Calculated properties

- reaction Ru(CH2CHCH2)2(cod)* → Ru(CH2CHCH2)(CH2CHCH)(cod)* + H* on Ru(0001) precovered with 1.9 CH2CHCH2 per nm², 1.59 nm² cell, cod: 1,5-cyclooctadiene: rev-vdW-DF2 C-H separation at the saddle point for the dissociating bond 1.53 Å, modulus of the imaginary harmonic frequency of the transition structure on a rigid slab 812 cm-1, net Bader charge of the adsorbate at the transition state -0.34 e, zero-point energy correction to the forward activation energy -0.13 eV
- decomposition of chemisorbed or physisorbed CCHCHCHC to surface-bound CCHCHCC and H on Al/Ru-terminated RuAl(110): rev-vdW-DF2 C-H separation at the saddle point for the dissociating bond 1.53 Å, modulus of the imaginary harmonic frequency of the transition structure on a rigid slab 795 cm-1, net Bader charge of the adsorbate at the transition state -1.69 e, zero-point energy correction to the forward activation energy -0.20 eV
- reaction Cu(dmap)2* → Cu(CH3N(CH3)CH2CH(CH2)O)(dmap)* + H* on Al-terminated θ-CuAl2(001) precovered with 2.7 CH3CH(CH2)CH3 per nm², 1.83 nm² cell, dmap: 1-dimethylamino-2-propoxide: rev-vdW-DF2 (remark: the surface itself rearranges; the layer rearranges into a higher form than its reference, and a lower one may exist; the search may have missed a lower arrangement of the layer) C-H separation at the saddle point for the dissociating bond 1.51 Å, modulus of the imaginary harmonic frequency of the transition structure on a rigid slab 1367 cm-1, net Bader charge of the adsorbate at the transition state -2.72 e, zero-point energy correction to the forward activation energy -0.19 eV
- the reaction CH3OH* → CH2OH* + H* on Ir(111) precovered with 2.9 PF3 per nm², 1.03 nm² cell: rev-vdW-DF2 C-H separation at the saddle point for the dissociating bond 1.53 Å, modulus of the imaginary harmonic frequency of the transition structure on a rigid slab 802 cm-1, net Bader charge of the adsorbate at the transition state 0.15 e, zero-point energy correction to the forward activation energy -0.16 eV
- elementary step CH3CH(CH3)N* + * → CH3C(CH3)N* + H* on NiAl(100) with Al termination: rev-vdW-DF2 C-H separation at the saddle point for the dissociating bond 1.54 Å, modulus of the imaginary harmonic frequency of the transition structure on a rigid slab 671 cm-1, net Bader charge of the adsorbate at the transition state -1.67 e, zero-point energy correction to the forward activation energy -0.15 eV
- H loss from CH3CHCH2* to give CH3CHCH* and H* on the Si-terminated (111) facet of CoSi2 already carrying 16.1 Si adatoms per nm², 1.12 nm² cell: rev-vdW-DF2 (remark: the barrier may be too high, as the path starts above the reactants' lowest state) C-H separation at the saddle point for the dissociating bond 1.41 Å, modulus of the imaginary harmonic frequency of the transition structure on a rigid slab 994 cm-1, net Bader charge of the adsorbate at the transition state -0.50 e, zero-point energy correction to the forward activation energy -0.21 eV
- the reaction HCOOH* → COOH* + H* on Mo(321) precovered with 9.0 CO per nm², 1.11 nm² cell: rev-vdW-DF2 (remark: the layer has a lower arrangement that the search missed; the layer rearranges into a higher form than its reference, and a lower one may exist; the search may have missed a lower arrangement of the layer) C-H separation at the saddle point for the dissociating bond 1.37 Å, modulus of the imaginary harmonic frequency of the transition structure on a rigid slab 229 cm-1, net Bader charge of the adsorbate at the transition state -0.64 e, zero-point energy correction to the forward activation energy -0.12 eV
- CH3CH2OH* dissociation to CH2CH2OH* + H* on CH2CHCH2/Rh(111) with 3.0 CH2CHCH2 species/nm², 1.01 nm² cell: rev-vdW-DF2 C-H separation at the saddle point for the dissociating bond 1.49 Å, modulus of the imaginary harmonic frequency of the transition structure on a rigid slab 913 cm-1, net Bader charge of the adsorbate at the transition state -0.08 e, zero-point energy correction to the forward activation energy -0.14 eV
- decomposition of chemisorbed or physisorbed CH3CHCH2 to surface-bound CH3CCH2 and H on Si/Ti-terminated Ti5Si3(0001): rev-vdW-DF2 (remark: the program warned about an electronic state) C-H separation at the saddle point for the dissociating bond 1.35 Å, modulus of the imaginary harmonic frequency of the transition structure on a rigid slab 488 cm-1, net Bader charge of the adsorbate at the transition state -1.31 e, zero-point energy correction to the forward activation energy -0.14 eV
- reaction N(CH3)2* → CH3NCH2* + H* on Al-terminated D023-ZrAl3(110): rev-vdW-DF2 C-H separation at the saddle point for the dissociating bond 2.05 Å, modulus of the imaginary harmonic frequency of the transition structure on a rigid slab 56 cm-1, net Bader charge of the adsorbate at the transition state -0.88 e, zero-point energy correction to the forward activation energy -0.15 eV
- cyclo[CH2CH2CH2CH2CH2CH]* + * → cyclo[CH2CH2CH2CH2CHCH]* + H* on Mo/Si-terminated MoSi2(110) of the tetragonal polymorph: rev-vdW-DF2 (remark: the barrier may be too low, as DFT didn't follow the whole path) C-H separation at the saddle point for the dissociating bond 1.66 Å, modulus of the imaginary harmonic frequency of the transition structure on a rigid slab 422 cm-1, net Bader charge of the adsorbate at the transition state -0.45 e, zero-point energy correction to the forward activation energy -0.12 eV